transition-state theory on ωB97M-V//r2SCAN+rVV10 predicts that the reaction Mo(CO)5* + H2 → Mo(CO)4(H2)* + CO on Si(100)-(2×1), with one H on each dimer atom, carrying the product of Mo(CO)6 → Mo(CO)5* + CO (1.18 nm² cell, gas at 10 Pa) (remark: not checked against measurements; a lower path may exist; the ligand could probably leave far faster unaided) has a log10 of the net rate per site in s⁻¹, ignoring competing reactions (150 °C) of -11.2, a log10 of the net rate per site in s⁻¹, ignoring competing reactions (250 °C) of -8.1, a log10 of the net rate per site in s⁻¹, ignoring competing reactions (350 °C) of -5.9 and a log10 of the net rate per site in s⁻¹, ignoring competing reactions (450 °C) of -4.4.
r2SCAN with half a core hole gives an O atom (neighbours Zn at 1.86 Å (which has 3 O), In at 2.03 Å (4 O), In at 2.19 Å (6 O); 2.82 Å from the defect) at an O vacancy (charge +2; the missing O was bonded to 2 In and 1 Ga; nearest metals In at 2.4 Å, In at 2.5 Å, Ga at 2.9 Å, Ga at 3.0 Å and Zn at 3.1 Å) in low-density amorphous InGaZnO4 (5.53 g/cm³) (remark: such values missed their lab check; a learned potential made the glass) a shift of the onset of the O K-edge absorption (relative to the same atom without the defect) of -0.96 eV and a shift of the centroid of the O K-edge absorption (relative to the same atom without the defect) of -0.10 eV.
LAK on r2SCAN geometries gives an O atom (bonded to 3 In and 1 Zn; 2.64 Å from the defect) (the higher in coupling of 2 such) at an O vacancy holding one H (charge +1; as H on metal; the missing O was bonded to 3 In and 1 Ga; nearest metals Ga at 1.8 Å, In at 2.2 Å, In at 2.3 Å, In at 2.3 Å and In at 3.4 Å) in amorphous In-Ga-Zn-O (In:Ga:Zn = 5:1:3) (remark: such values missed their lab check; a learned potential made the glass) a quadrupole coupling C_Q of ¹⁷O of 4.08 MHz.
HSE06 on r2SCAN geometries gives an O atom (neighbours Zn at 1.97 Å (which has 3 O), Zn at 2.03 Å (4 O), In at 2.17 Å (5 O), In at 2.43 Å (4 O); 3.01 Å from the defect) at an O vacancy (charge +1; the missing O was bonded to 1 In and 2 Zn; nearest metals Zn at 1.9 Å, In at 2.0 Å, Zn at 2.4 Å, Zn at 2.8 Å and In at 3.4 Å) in amorphous In-Ga-Zn oxide (In:Ga:Zn = 1:1:2) (remark: a learned potential made the glass; this form is never the stable one in HSE06) a net s spin on the atom (in its PAW sphere) of 0.009 electrons and a net p spin on the atom (in its PAW sphere) of 0.063 electrons.
ωB97M-V/SMD//B3LYP-D4 gives the reaction in which HO2⁻ in water oxidizes the silicon–silicon bond of the Si model cluster Si(OH)3-SiH3 (6 further explicit waters, etchant at 1 mol/L, multistep oxidation) (remark: this method missed its lab check) a Gibbs energy barrier at 25 °C (largest rise from the reactants or any minimum reached first) of 39.6 kJ/mol, a log10 of the Eyring rate per bond in s⁻¹ (25 °C, 1 mol/L of etchant) of 5.9 and a log10 of the second-order Eyring rate constant per bond in L mol⁻¹ s⁻¹ (25 °C, dilute limit) of 7.5.
transition-state theory on ωB97M-V//PBE0-D3(BJ) predicts that the gas-phase reaction GaH2(OiPr) → GaH + iPrOH (remark: not checked against measurements) has a log10 of the high-pressure rate constant in s⁻¹ (200 °C) of -12.5, a log10 of the high-pressure rate constant in s⁻¹ (300 °C) of -8.0 and a log10 of the high-pressure rate constant in s⁻¹ (400 °C) of -4.7.
rev-vdW-DF2 gives atomic N on the Mo(110) surface (the most weakly bound atom of an adsorbed layer of 5.3 N atoms/nm² (3 per cell), with the others left on the surface, most stable site) a largest displacement of a host atom (in the cell, from all its N atoms together) of 0.36 Å and a strain energy of the host lattice (in the cell, from all its N atoms together) of 1.17 eV.
DD-RSH-CAM gives interstitial B in 2H-WS2 (space group P63/mmc) (remark: a lower state may be missing; a charge may not be stable; a further charge may be stable; this method missed its lab check) a lowest stable charge of -1 e.
a collision-limit estimate on ωB97M-V//PBE0-D3(BJ) predicts that the gas-phase reaction BF(OH)2 → B(OH)2 + F (remark: not checked against measurements) has a log10 of an upper bound on the high-pressure rate constant in s⁻¹ (200 °C) of -60.7, a log10 of an upper bound on the high-pressure rate constant in s⁻¹ (300 °C) of -47.1 and a log10 of an upper bound on the high-pressure rate constant in s⁻¹ (400 °C) of -37.5.
ωB97X-D3(BJ) predicts that gaseous Al(CH3CH(CH3)O)(HCOO)(CH3) has a dipole moment of 2.13 D.
r2SCAN+rVV10 predicts that WF6 adsorbed on bare CoSi2(111), ending in a Si-Co-Si trilayer (coverage 0.91 per nm², intact) (remark: at best metastable, as a reacted form is lower in r2SCAN+rVV10) has a net Bader charge on the adsorbate of -0.13 e and a work function change on adsorption of 0.20 eV.
r2SCAN+rVV10 gives (001)-oriented polar orthorhombic Hf0.5Zr0.5O2 (space group Pca2_1) between short-circuited (110)-oriented iridium electrodes (8 cation planes thick, ordered alloy, fcc Ir strained to fit the film, abrupt single-domain model, polarization counted from cubic fluorite, polarized from bottom to top, with one O moved from the film's outermost layer into the electrode at the bottom interface, one per 79 Å², neutral cell) (remark: not checked against measurements; an unfinished lab check has two electrodes in the wrong order) an energy to move that O into the electrode of 4.74 eV.
r2SCAN on r2SCAN+rVV10 geometries predicts that a freestanding (10-10)-oriented film of wurtzite AlN (P63mc, 6 cation layers thick) (2×1 cell, with 1 H2O taken up on each face per 31 Å² cell) (remark: not checked against measurements) has an energy relative to the bulk wurtzite (P63mc) phase and free H2O at 0 K of 70.9 meV per cation.
binary-encounter-Bethe (BEB) theory on Hartree-Fock orbitals with an ωB97M-V threshold predicts that gaseous Hf(NEt2)3 (name: tris(diethylamido)hafnium) (remark: not checked against measurements; Hartree-Fock's electronic state may differ from DFT's) has a total electron-impact ionization cross section at 50 eV of 40.8 Å², a total electron-impact ionization cross section at 70 eV of 43.3 Å², a total electron-impact ionization cross section at 100 eV of 42.1 Å², a total electron-impact ionization cross section at 200 eV of 33.4 Å², a total electron-impact ionization cross section at 500 eV of 19.6 Å² and a total electron-impact ionization cross section at 1000 eV of 11.9 Å².
harmonic transition-state theory on optB88-vdW//rev-vdW-DF2 predicts that the reaction NH3* → NH2* + H* on Si-terminated ZrSi2(021) (axes c < a < b) (remark: the same calculation in rev-vdW-DF2 missed its lab check on barriers) has a log10 of the forward rate constant in s⁻¹ (200 °C) of 4.5, a log10 of the forward rate constant in s⁻¹ (300 °C) of 5.9, a log10 of the forward rate constant in s⁻¹ (400 °C) of 6.8, a log10 of the backward rate constant in s⁻¹ (300 °C, per site at unit coverages) of -4.0 and a log10 of the reaction probability per collision from the gas (300 °C) of -2.3.
r2SCAN+rVV10 predicts that (Gd, Ta) co-doped monoclinic ZrO2 (P21/c) with 3.12% Gd and 3.12% Ta on the cation sites (stress-free, one quasi-random Zr30GdTaO64 cell) has a monoclinic angle of 99.0 degrees and a volume per cation site of 35.10 Å³.
HSE06 ΔSCF on r2SCAN+rVV10 geometries gives a C atom (in C4H12N, which has no bond to the surface; bonded to 2 H, N and C; one of 2 alike) of reacted HNEt2 (turned into C4H12N (with H from the slab, with no bond to the surface)) on amorphous SiO2 surface at a coverage of 4.1 OH per nm² (coverage 0.69 per nm²) (remark: not checked against measurements; one small patch, and a learned potential made the glass; the surface is metastable, as it has a lower form; other products may be lower) a core-level C 1s binding-energy shift (relative to C bonded to 2 H, N and C in gaseous HNEt2) of 1.02 eV.
PBEsol on rescaled r2SCAN geometries gives an isolated [100] nanowire with a diameter of 0.46 nm, made of molybdenum disilicide (space group I4/mmm, No. 139) (4 atoms per repeat, as Mo2Si2, 300 K, current along the wire) (remark: not checked against measurements; functionals differ widely on its moments) a ballistic conductance of 3.01 G₀, a ballistic conductance per cross-sectional area of 1.40 ×10¹⁵ S/m², a ratio to the bulk's ballistic conductance per area of 11.9 and a ratio to the bulk's conductivity (at the same constant relaxation time) of 13.7.
rev-vdW-DF2//r2SCAN+rVV10 predicts that the etch reaction SrF2(s) + 2 CH4(g) → Sr(CH3)2(g) + 2 HF(g) of bulk SrF2 (space group Fm-3m) (remark: only r2SCAN+rVV10 has a lab check's verdict) has an overall reaction energy per atom removed of 9.68 eV.
r2SCAN predicts that wurtzite GaN with Zn on 8.33% of the cation sites and Hf on 8.33% of the cation sites (stress-free, one quasi-random Ga40Zn4Hf4N48 cell) (remark: not checked against measurements) has a longitudinal sound speed along c at open circuit of 7.25 km/s.
r2SCAN gives the point defect Zr_Zn in wurtzite zinc oxide (space group P63mc, No. 186) a Bader charge of the Zr atom (defect charge +2) of 2.54 e.
r2SCAN-D4//ωB97X-D3(BJ) gives the gas-phase dissociation Cu(PMe3) → Cu + PMe3 (remark: not checked against measurements) a bond dissociation energy at 0 K of 1.18 eV.
PBEsol predicts that the Ca-site vacancy at the Ca/Si-terminated surface of the CrB-type CaSi(001) slab (ideal cut) (remark: the same calculation in r2SCAN missed its lab check on pure metals' adatoms; its lowest form is Si vacancy plus Si on Ca's site; may not be converged with the cell's size; this ideal face wouldn't be stable in equilibrium) has an activation energy of diffusion, formation plus migration (along [100], stoichiometric crystal at 300 °C) of 2.54 eV.
HSE06 on r2SCAN+rVV10 geometries gives lanthanum-doped Hf0.5Zr0.5O2, monoclinic P21/c polymorph, 6.25% cation-site substitution, 1.56% of O sites vacant as compensation (clamped to the polar phase's (111) plane at +1% biaxial strain, in its own lowest orientation, one quasi-random Hf15Zr15La2O63 cell) (remark: not checked against measurements) an energy relative to the polar Pca21 film of 38.7 meV per formula unit.
r2SCAN+rVV10 on rev-vdW-DF2 geometries gives an ordered monolayer of the thiol C12H26S (R-SH → RS* + ½ H2, R = dodecyl) on bare Ir(111) substrate (4.49 molecules per nm², 2 per cell) (remark: not checked against measurements; a thicker slab probably binds a little more strongly) a reaction energy per molecule (from the uncoated surface and the gas, negative if favourable) of -2.86 eV.
r2SCAN predicts that N_O in amorphous In-Zn oxide (In:Zn = 1:3) (charge 0, with N bonded to Zn at 1.95 Å, Zn at 1.97 Å, Zn at 2.01 Å, In at 2.07 Å) (remark: a learned potential made the glass) has a Bader charge of that N of -1.26 e.
ωB97M-V//ωB97X-D3(BJ) predicts that gaseous AlH(OEt) (name: ethoxohydridoaluminium) has a Al 3p share of the orbital emptied by vertical ionization of 36 %, a Al 3s share of the orbital emptied by vertical ionization of 34 %, a H 1s share of the orbital emptied by vertical ionization of 14 %, a O 2p share of the orbital emptied by vertical ionization of 9 %, a share of the orbital emptied by vertical ionization that lies outside the free atoms' occupied shells of 7 % and a root-mean-square radius of the orbital emptied by vertical ionization of 1.8 Å.
rev-vdW-DF2//r2SCAN+rVV10 gives a full inhibitor layer of (dimethylamino)trimethylsilane (bound by SiMe3(NMe2) → SiC5H14N* + ½ H2) on bare Cu(110) (1.08 nm² cell, 1.9 molecules per nm²) (remark: r2SCAN+rVV10 missed its lab check on layers' densities and losses) a mean reaction energy per molecule of -0.50 eV and a reaction energy of putting back the most weakly held molecule of -0.44 eV.
ωB97M-V//ωB97X-D3(BJ) predicts that the reactant complex of the gas-phase ligand exchange RuCl4 + SiH3N(CH3)2 → Ru(N(CH3)2)Cl3 + SiH3Cl (singlet) (remark: not checked against measurements; a ground state's spin is unsure) has an enthalpy at 298 K relative to the separated reactants of -84.4 kJ/mol.
scalar-relativistic PBE0 gives an isolated pair of neutral As and Pd atoms (lowest electronic state found, relative to the separate atoms) (remark: not checked against measurements) an interaction energy (0.7 Å apart) of 704.9 eV, an interaction energy (0.8 Å apart) of 434.1 eV, an interaction energy (0.9 Å apart) of 272.6 eV, an interaction energy (1 Å apart) of 169.9 eV, an interaction energy (1.1 Å apart) of 104.0 eV and an interaction energy (1.2 Å apart) of 63.58 eV.
r2SCAN-D4//ωB97X-D3(BJ) gives the reaction Te(SH)2(g) + e⁻ → Te(SH)(g) + SH⁻(g) (remark: not checked against measurements) a thermochemical threshold energy at 0 K of -0.07 eV.
scalar-relativistic CCSD(T) predicts that a pair of neutral V and Zr atoms in vacuum (lowest electronic state found, relative to the separate atoms) (remark: not checked against measurements) has an interaction energy (1.6 Å apart) of 1.851 eV.